{"compound": "La₃GeN", "space_group": "P4/mbm", "method": "r2SCAN+rVV10", "volume magnetization μ0M [T]": 0.084, "DOS spin polarization at EF [%]": -3}
{"compound": "Sc3RuGa3", "space_group": "C2/m", "system": "99Ru Mössbauer spectrum", "method": "DFT (r2SCAN)", "δ(Ru) relative to metallic Ru [mm/s]": -0.10, "Ru quadrupole coupling constant [mm/s]": -0.65, "electric field gradient Vzz at Ru [×10²¹ V/m²]": -8.39, "EFG asymmetry parameter η at the Ru site": 0.80}
{"compound": "TiPdSe₂", "space_group": "P2₁/c", "method": "r2SCAN+rVV10", "plasma frequency ωp [eV]": 0.31, "rms electron group velocity at EF [×10⁵ m/s]": 1.64, "λ × ρ0 [×10⁻¹⁶ Ω m²]": 941, "minimum plasma energy ħω_p [eV]": 0.17, "maximum plasma frequency [eV]": 0.47, "product of bulk resistivity and mean free path (ρ0λ) along the optimal axis [×10⁻¹⁶ Ω m²]": 429}
{"compound": "BiCuPd₆", "space_group": "P4/mmm", "method": "DFT (r2SCAN)", "6p orbital population per Bi atom (occupied states)": 2.9, "occupied Bi 6p band center relative to the Fermi level [eV]": -4.48}